Calculated properties

r2SCAN with a full core hole gives an O atom (neighbours Ga at 1.82 Å (which has 4 O), Zn at 1.94 Å (4 O), In at 2.07 Å (5 O)) in a-InGaZnO<sub>4</sub> model prepared by cooling at 3 K/ps (defect-free, melt-quenched sample 6, broadened by 1 eV, energy scale aligned to the experimental peak of ZnO) (remark: not checked against measurements; a learned potential made the glass) an oxygen K-edge photoabsorption cross section at peak 1 of 3 of 0.99 Mb, an O K-edge XAS peak cross-section (peak 2 of 3) of 0.86 Mb and an O K-edge XANES peak cross-section (peak 3 of 3) of 0.39 Mb.
r2SCAN with a full core hole gives an O atom (of a hydroxyl; neighbours Ga at 1.83 Å (which has 4 O), In at 2.16 Å (6 O), In at 2.26 Å (7 O); H at 1.110 Å; 1.11 Å from the defect) at interstitial H (charge +1; as a hydroxyl; nearest metals Ga at 2.4 Å, Ga at 2.5 Å, In at 2.6 Å, In at 2.6 Å and In at 2.7 Å) in non-crystalline In-Ga oxide of metal composition In:Ga = 1:1 (smeared by 1 eV, energy axis anchored to the peak position measured for ZnO) (remark: not checked against measurements; a learned potential made the glass) an oxygen K-edge photoabsorption cross section at peak 1 of 3 of 1.02 Mb, an O K-edge XAS peak cross-section (peak 2 of 3) of 0.80 Mb and an O K-edge XANES peak cross-section (peak 3 of 3) of 1.39 Mb.
r2SCAN with a full core hole gives an O atom (neighbours Ga at 1.88 Å (which has 4 O), Ga at 1.91 Å (4 O), Zn at 1.91 Å (3 O); 2.35 Å from the defect) at an O vacancy (charge +2; the missing O was bonded to 1 Ga and 3 Zn; nearest metals Ga at 2.1 Å, Zn at 2.2 Å, Zn at 2.3 Å, Zn at 2.4 Å and Zn at 3.7 Å) in non-crystalline Ga-Zn oxide of metal composition Ga:Zn = 1:1 (smeared by 1 eV, energy axis anchored to the peak position measured for ZnO) (remark: not checked against measurements; a learned potential made the glass) an oxygen K-edge photoabsorption cross section at peak 1 of 3 of 1.00 Mb, an O K-edge XAS peak cross-section (peak 2 of 3) of 0.63 Mb and an O K-edge XANES peak cross-section (peak 3 of 3) of 0.59 Mb.
LAK with a full core hole on r2SCAN geometries predicts that an O atom (neighbours Ga at 1.83 Å (which has 4 O), Zn at 2.00 Å (5 O), In at 2.38 Å (6 O), In at 2.38 Å (5 O); 2.33 Å from the defect) at an O vacancy (charge +2; the missing O was bonded to 1 In, 1 Ga and 2 Zn; nearest metals Ga at 2.3 Å, Zn at 2.3 Å, Zn at 2.5 Å, In at 2.6 Å and Zn at 3.1 Å) in amorphous mixed oxide of indium, gallium and zinc in the atomic proportions 3:2:1 (smeared by 1 eV, energy axis anchored to the peak position measured for ZnO) (remark: not checked against measurements; a learned potential made the glass) has an oxygen K-edge photoabsorption cross section at peak 1 of 3 of 1.15 Mb, an O K-edge XAS peak cross-section (peak 2 of 3) of 0.63 Mb and an O K-edge XANES peak cross-section (peak 3 of 3) of 0.39 Mb.
r2SCAN with half a core hole gives the mean spectrum of 8 random O atoms in non-crystalline Ga-Zn oxide of metal composition Ga:Zn = 2:1 (defect-free, melt-quenched sample 3, broadened by 1 eV, energy scale aligned to the experimental peak of ZnO) (remark: not checked against measurements; a learned potential made the glass) an O K-edge peak absorption cross section (single peak) of 1.12 Mb.
LAK with a full core hole on r2SCAN geometries gives an O atom (neighbours Ga at 1.83 Å (which has 4 O), In at 2.10 Å (5 O), In at 2.26 Å (5 O)) in non-crystalline In-Ga oxide of metal composition In:Ga = 1:2 (defect-free, melt-quenched sample 4, broadened by 1 eV, energy scale aligned to the experimental peak of ZnO) (remark: not checked against measurements; a learned potential made the glass) an oxygen K-edge photoabsorption cross section at peak 1 of 3 of 1.56 Mb, an O K-edge XAS peak cross-section (peak 2 of 3) of 0.93 Mb and an O K-edge XANES peak cross-section (peak 3 of 3) of 0.41 Mb.